Formula	Space group	Case	Theory	Result
MnRh₆Al₅	No. 65	(010)-oriented surface, film thickness 18.9 Å	DFT-PBEsol	surface energy per unit area 2.20 J/m2
TmSeO₃Cl	No. 62	-	hybrid DFT (HSE06)	calculated band gap 4.82 eV
MnCo₂Pd₃Ni₉	No. 8	-	DFT-PBEsol	density of states within about 0.4 eV of the Fermi energy 1.403 states/eV per atom; spin polarization near the Fermi level -45.78 %; maximum spin magnetic moment on a single atom 3.003 Bohr magnetons; ΔH_mix relative to CoPdNi₃ (R3m) and MnPdNi₃ (R3m) -8.551 meV per atom
Zr3TiWSi3	P-6c2	Hf substituting for Ti, 1 in 4	hybrid DFT (HSE06)	density of states within about 0.4 eV of the Fermi energy 0.456 states/eV per atom